Calculated properties

Task: estimate the HSE result for Ga_Hg in HgGeTe [P3m1] (25% Ga).
Answer: mean density of states in a window of roughly ±0.4 eV centred on E_F 0.287 states/eV per atom

Q: What does GGA-PBEsol give for Au substituting for Co (4-fold site) in Co2P [P-62m] (1 in 18)?
A: The energy of substitution is 2.25 eV.